First-principles data

r2SCAN+rVV10 with HSE06 band edges predicts that hexagonal Si$_{3}$N$_{4}$(11-20) grown on SnO$_{2}$(100) has a valence offset (film less substrate) of 2.64 eV and a conduction offset (film less substrate) of 5.58 eV.
r2SCAN+rVV10 with HSE06 band edges gives Si$_{3}$Ge(210) [diamond structure (310)] grown on AgGaSe$_{2}$(110) a valence offset (film less substrate) of 0.82 eV and a conduction offset (film less substrate) of 0.25 eV.
r2SCAN+rVV10 with HSE06 band edges gives YPtSb(110) grown on NaErS$_{2}$(10-14) (remark: 4f levels left out) a valence offset (film less substrate) of 2.67 eV and a conduction offset (film less substrate) of 0.17 eV.
r2SCAN+rVV10 with HSE06 band edges predicts that SrCO$_{3}$(001) grown on BeTe(110) has a valence offset (film less substrate) of -2.66 eV and a conduction offset (film less substrate) of 1.36 eV.
r2SCAN+rVV10 with dielectric-dependent hybrid r2SCAN band edges predicts that GaAs(110) grown on ZnGeAs$_{2}$(110) (remark: not checked against measurements) has a valence offset (film less substrate) of -0.13 eV and a conduction offset (film less substrate) of 0.24 eV.
r2SCAN+rVV10 with HSE06 band edges gives C2/m Ga2O3(100) on C2/c SrAl4O7(100) a valence offset (film less substrate) of -0.89 eV and a conduction offset (film less substrate) of -2.31 eV.
r2SCAN+rVV10 with HSE06 band edges predicts that SiGe(110) grown on CdP$_{2}$(100) has a valence offset (film less substrate) of 0.97 eV and a conduction offset (film less substrate) of -0.13 eV.
HSE06 predicts that P-4m2 AlInAs2(112) [zincblende (110)] on F-43m BeTe(110) (remark: not checked against measurements) has a valence offset (film less substrate) of 0.11 eV and a conduction offset (film less substrate) of -0.85 eV.
r2SCAN+rVV10 with dielectric-dependent hybrid r2SCAN band edges predicts that P-4m2 InGaP2(100) [zincblende (110)] on I-42d AgAlSe2(110), fit 2 (remark: this method missed its lab check) has a valence offset (film less substrate) of 1.00 eV and a conduction offset (film less substrate) of 0.12 eV.
r2SCAN+rVV10 with HSE06 band edges gives I4/mmm Ba4Sb2O(001) on Pbca HfO2(010) a valence offset (film less substrate) of 4.56 eV and a conduction offset (film less substrate) of -0.49 eV.
r2SCAN+rVV10 with HSE06 band edges predicts that C2/c Ta2O5(100) on P3121 Te(10-10) has a valence offset (film less substrate) of -3.85 eV and a conduction offset (film less substrate) of 0.42 eV.
r2SCAN+rVV10 with HSE06 band edges predicts that Cu$_{2}$ZnSnSe$_{4}$(100) grown on ZnCr$_{2}$O$_{4}$(100) has a valence offset (film less substrate) of 1.80 eV and a conduction offset (film less substrate) of -1.70 eV.